Simulation summary

We ran HISS on dangling bond on a silicon atom with two Si and one O nearest neighbors, in the vicinity of the HfSiO₄/Si(001) interface (0.6 Å into the Si from interface 2, the lower (001) face of Si against HfSiO4, total charge 0, reaction: Si• + HF → Si-F + H) (remark: one path at one site in one model; the released atom ends up bonded, not free; an end point may not be fully relaxed; more than one step, with one saddle converged; not checked against measurements) and found that its backward barrier is 2.08 eV.
When the etch step (*Si)3SiF + HF(g) + NH3(g) → (*Si)2SiF2 + *SiH + NH3(g) (HF breaking the Si-Si back bond, with NH3 as the proton's relay) on Si(111), with one H on each top Si atom (1.15 nm² cell) is calculated with HSE06-D3(BJ)//r2SCAN+rVV10 (remark: r2SCAN+rVV10 missed its lab check on barriers; a higher saddle may lie on the way; the saddle covers only a later part of the step; the saddle covers only part of the step), the reverse barrier height referenced to the adsorbed products is 1.45 eV.
When the etch step (*N)2SiF2 + NH3(g) → (*N)SiF2(NH2) + *NH (NH3 breaking the Si-N back bond; once the site has reacted with 1 HF; the site also has a dative bond to *NH2) on β-Si3N4(0001) with 6.0 NH2 and 6.0 NH per nm² (1.50 nm² cell) is calculated with ωB97M-V//r2SCAN+rVV10 (remark: r2SCAN+rVV10 missed its lab check on barriers; other bonds change too), the barrier height for the reverse reaction is 1.80 eV.
We ran rev-vdW-DF2//r2SCAN+rVV10 on the etch step Cl2(g) → Cl (on 1 Hf and 1 O) + Cl (on 1 Hf) (Cl2 breaking its Cl-Cl bond) on unmodified (1̄11) face of monoclinic-phase HfO₂ (1.31 nm² cell) (remark: not checked against measurements; a higher saddle may lie on the way; the saddle covers only a later part of the step; the saddle covers only part of the step) and found that its barrier height for the reverse reaction is 0.34 eV.
When a Ge dangling bond (backed by two Si and one Ge) near the interface of SiO2 on relaxed Si0.25Ge0.75(001) (0.9 Å into the Si0.25Ge0.75 from interface 1, total charge +1, reaction: Ge-H + H on an anion → bare Ge + H2) is calculated with HISS (remark: one path at one site in one model; the same calculation in HSE06 missed its lab check), the backward barrier is 0.50 eV.
When oxygen vacancy (V_O) close to the interface between amorphous SiO₂ and amorphous InGaZnO₄ (model 2) (0.5 Å into the amorphous SiO2 from interface 2, total charge +2, reaction: H in the O vacancy + H on a nearby anion → the vacancy + H2) is calculated with HSE06 (remark: one path at one site in one model; not checked against measurements), the backward barrier is 0.58 eV.
We ran HSE06 on an As DB (backed by 2 Ga) near the Al₂O₃/GaAs(001) interface (As-terminated GaAs) (0.7 Å into the GaAs from interface 1, the upper As-terminated (001) face of GaAs against Al2O3, total charge +1, reaction: As-H + H in a bond of the channel → bare As + H2) (remark: one path at one site in one model; the bonds that change differ from those named; an end point may not be fully relaxed; more than one step, with one saddle converged; not checked against measurements) and found that its backward barrier is 1.49 eV.
We ran ωB97M-V//r2SCAN+rVV10 on the reaction SiH2CH3* + H* → SiH2* + CH4(g) (elimination from an adsorbed fragment; the group's CH3 leaves with the other site's H) at the two atoms of one dimer (Ge-SiH2CH3 and Ge-H) on otherwise H-covered Si(001)-2×1 (2.36 nm² cell) (remark: not checked against measurements; the path's product lies well above the lowest) and found that its Eb,rev referenced to the adsorbed products is 0.96 eV.
When the reaction O-Hf(NEtMe)3* → O-Hf(NEtMe)(NMeCHMe)* + HNEtMe (hydrogen transfer between ligands; following O-H* + Hf(NEtMe)4 → O-Hf(NEtMe)3* + HNEtMe; the grafted Hf is bonded to one O and one OH of the surface) on α-cristobalite SiO2(101) with 4.9 single silanols per nm² (1.63 nm² cell) is calculated with r2SCAN+rVV10 (remark: not checked against measurements; other bonds change too), the Eb,rev referenced to the adsorbed products is 0.79 eV and the ΔE‡_overall, largest rise from any state to a subsequent one, desorption step included is 1.92 eV.
When a threefold-coordinated Si with a dangling bond and three Si neighbours near the interface of SiO₂ with Si₀.₇₅Ge₀.₂₅(001) pseudomorphically strained to Si (0.8 Å into the Si0.75Ge0.25 from interface 2, total charge 0, reaction: Si• + NH3 → Si-NH2 + H) is calculated with LC-ωPBE (remark: one path at one site in one model; the bonds that change differ from those named; the released atom ends up bonded, not free; the products have a lower arrangement; not checked against measurements), the backward barrier is 0.96 eV and the reaction energy (negative = exothermic) is 0.69 eV.
We ran HSE06 on a Si dangling bond back-bonded to three Si atoms near the HfO₂/Si(001) interface (0.7 Å into the Si from interface 2, the lower (001) face of Si against HfO2, total charge +1, reaction: Si-H → bare Si + H in a nearby bond) (remark: one path at one site in one model; the atom ends bonded to another, not bare; the products have a lower arrangement; a carrier stays in the bands, so the reacting atoms have another charge; this method missed its lab check) and found that its backward barrier is 0.55 eV and its reaction energy (negative = exothermic) is 1.37 eV.
We ran ωB97M-V//r2SCAN+rVV10 on the etch step *GaCl + *N + HF(g) + HF(g) → *GaCl-F + *N-H + HF(g) (HF splitting its H-F bond over GaCl and N, with a second HF as the proton's relay) on GaN(0001), with three Cl for every four top Ga atoms (at a site where one N atom starts bonded to Ga at 1.93, Ga at 1.94, Ga at 1.95, Ga at 1.98 Å, 1.05 nm² cell) (remark: not checked against measurements; a higher saddle may lie on the way; other bonds change too; the polar slab has an unscreened field; the product isn't quite the equation's; the saddle covers only a later part of the step; the saddle covers only part of the step) and found that its reverse barrier from an intermediate is 0.84 eV.
We ran HISS on a silicon dangling bond back-bonded to three carbon atoms near the interface of SiO₂ with the (112̄0) face of 4H-SiC (0.8 Å into the 4H-SiC from interface 2, total charge 0, reaction: Si-H → bare Si + H in a nearby bond) (remark: one path at one site in one model; the bonds that change differ from those named; an end point may not be fully relaxed; a higher saddle may be missing; more than one step, with one saddle converged; the path dips below its end; the same calculation in HSE06 missed its lab check) and found that its backward barrier is 1.35 eV.
When the etch step (*Ge)2(*GeH)Ge(OH) + HCl(g) → (*Ge)2(*GeH)GeCl + H2O(g) (HCl replacing OH) on Ge(100)-(2×1), with one OH and one H on each dimer, and every OH on the same side of the row (at the Ge that starts bonded to O at 1.80, Ge at 2.44, Ge at 2.45 and Ge at 2.52 Å, whose 1.80 Å bond breaks, 1.28 nm² cell) is calculated with rev-vdW-DF2//r2SCAN+rVV10 (remark: r2SCAN+rVV10 missed its lab check on barriers; a higher saddle may lie on the way; the saddle covers only a later part of the step; the saddle covers only part of the step), the reverse activation barrier with respect to the adsorbed final state is 0.54 eV.
When a Si dangling bond (backed by three Si) near the interface of SiO2 on Si(001) (0.7 Å into the Si from interface 2, total charge 0, reaction: Si• + H2 → Si-H + H) is calculated with HSE06 (remark: one path at one site in one model; the released atom ends up bonded, not free; an end point may not be fully relaxed; more than one step, with one saddle converged; the path dips below its end; this method missed its lab check), the backward barrier is 1.06 eV.
When regular O site near the interface between amorphous InGaZnO₄ and amorphous HfO₂ on top of it (5.7 Å into the amorphous HfO2 from interface 1, total charge +1, reaction: O-H → H on another O, sought towards the channel's middle) is calculated with HISS (remark: one path at one site in one model; an end point may not be fully relaxed; the path dips below its end; not checked against measurements), the backward barrier is 0.34 eV and the reaction energy (negative = exothermic) is 0.34 eV.
We ran HISS on ordinary Ge–Ge bond in the vicinity of the Ge(001)/GeO₂ interface (1.1 Å into the Ge from interface 1, total charge +1, reaction: Ge-H-Ge → Ge-Ge + H on a nearby anion) (remark: one path at one site in one model; more than one step, with one saddle converged; the products have a lower arrangement; not checked against measurements) and found that its backward barrier is 1.62 eV.
We ran HISS on an O vacancy near the interface of amorphous HfO2 on amorphous Al2O3 (0.9 Å into the amorphous Al2O3 from interface 1, total charge 0, reaction: the O vacancy + H2 → 2 H on its cations) (remark: one path at one site in one model; the products have a lower arrangement; not checked against measurements) and found that its backward barrier is 1.51 eV and its reaction energy (negative = exothermic) is -1.20 eV.
When a Si dangling bond (backed by two Si and one O) near the interface of Al2O3 on Si(001) (0.6 Å into the Si from interface 1, the upper (001) face of Si against Al2O3, total charge +1, reaction: Si-H + H in a bond of the channel → bare Si + H2) is calculated with r2SCAN (remark: one path at one site in one model; an end point may not be fully relaxed; more than one step, with one saddle converged; the path dips below its end; the same calculation in HSE06 missed its lab check), the backward barrier is 0.66 eV.
When a regular In-O bond near the interface of amorphous Al2O3 on amorphous InGaZnO4 (2.0 Å into the amorphous InGaZnO4 from interface 1, total charge 0, reaction: In-O + NH3 → In-NH2 + H-O) is calculated with r2SCAN (remark: one path at one site in one model; the bonds that change differ from those named; an end point may not be fully relaxed; more than one step, with one saddle converged; the path dips below its end; not checked against measurements), the backward barrier is 0.64 eV.
When the etch step *NiCl + *Cl → NiCl2(g) (the Ni is an adatom, and takes Cl from the terrace) on NiAl(110) surface carrying 4.3 Cl atoms per nm² on its terrace (0.92 nm² cell) is calculated with RPBE//r2SCAN+rVV10 (remark: not checked against measurements; the product is barely a minimum), the reverse barrier height referenced to the adsorbed products is -0.02 eV.
When the etch step *MoOCl2 + *Cl → MoOCl3(g) (the Mo is an adatom, and takes Cl from the terrace) on Mo(110) whose terrace holds 3.6 Cl atoms per nm² (1.12 nm² cell) is calculated with RPBE//r2SCAN+rVV10 (remark: not checked against measurements; a higher saddle may lie on the way; the product is barely a minimum; the saddle may be that of another motion), the reverse barrier height referenced to the adsorbed products is -0.03 eV.
When an Si2N• center near the Si₃N₄/Si(001) interface (3.1 Å into the amorphous Si3N4 from interface 1, total charge 0, reaction: N• + H2 → N-H + H) is calculated with HISS (remark: one path at one site in one model; the products have a lower arrangement; not checked against measurements), the backward barrier is 0.75 eV.
When regular O site near the interface between amorphous InGaZn₄O₇ and amorphous HfO₂ on top of it (6.7 Å into the amorphous InGaZn4O7 from interface 1, total charge +1, reaction: O-H → H on another O, sought towards the channel's middle) is calculated with HISS (remark: one path at one site in one model; not checked against measurements), the backward barrier is 0.26 eV.
When regular O site near the interface between amorphous In₃GaZn₂O₈ and amorphous HfO₂ on top of it (3.4 Å into the amorphous HfO2 from interface 2, total charge +1, reaction: O-H → H on another O, sought towards the channel's middle) is calculated with HSE06 (remark: one path at one site in one model; the products have a lower arrangement; not checked against measurements), the backward barrier is 0.25 eV and the reaction energy (negative = exothermic) is 0.00 eV.
When O vacancy near the amorphous Al₂O₃/amorphous In₃GaZn₂O₈ interface (2.2 Å into the amorphous Al2O3 from interface 1, total charge 0, reaction: the O vacancy + H2 → 2 H on its cations) is calculated with HSE06 (remark: one path at one site in one model; may include a change elsewhere in the stack; not checked against measurements), the backward barrier is 0.30 eV.
When an O vacancy near the interface between monoclinic HfO₂(001) and amorphous SiO₂, HfO₂ on top (6.0 Å into the amorphous SiO2 from interface 1, total charge 0, reaction: Si-Si + H2 → Si-H + H-Si) is calculated with RPBE (remark: one path at one site in one model; an end point may not be fully relaxed; not checked against measurements), the backward barrier is 2.39 eV.
We ran HSE06-D3(BJ)//r2SCAN+rVV10 on the reaction SiH2Cl2(g) → SiH2Cl* + Cl* (dissociative adsorption; SiH2Cl goes to the As atom and Cl to the Si atom) at the two atoms of one dimer (bare Si and bare As) on otherwise H-passivated Si(001)-2×1 surface (2.36 nm² cell) (remark: r2SCAN+rVV10 missed its lab check on barriers; a barrierless path may exist; a lower path may exist; its electronic state is in doubt) and found that its reverse activation barrier Ea(rev) is 0.72 eV.
When the reaction Si2H6(g) → SiH3* + SiH3* (dissociative adsorption; SiH3 goes to the Si atom and SiH3 to the Sn atom) at the two atoms of one dimer (bare Si and bare Sn) on otherwise H-passivated Si(001)-2×1 surface (2.36 nm² cell) is calculated with rev-vdW-DF2//r2SCAN+rVV10 (remark: r2SCAN+rVV10 missed its lab check on barriers; one fragment hasn't reached its own site; other bonds change too), the reverse activation barrier Ea(rev) is 0.35 eV.
When an N vacancy near the interface of Si₃N₄ on polar GaN surfaces (6.0 Å into the GaN from interface 2, the N face, (000-1), of GaN against Si3N4, total charge +2, reaction: H in the N vacancy → the vacancy + H on a nearby anion) is calculated with HISS (remark: one path at one site in one model; the products have a lower arrangement; not checked against measurements), the backward barrier is 1.38 eV and the reaction energy (negative = exothermic) is 1.25 eV.
We ran r2SCAN+rVV10 on O vacancy near the amorphous HfO₂/amorphous In₂O₃ interface (6.5 Å into the amorphous In2O3 from interface 1, total charge 0, reaction: the O vacancy + H2 → 2 H on its cations) (remark: one path at one site in one model; more than one step, with one saddle converged; not checked against measurements) and found that its backward barrier is 0.71 eV.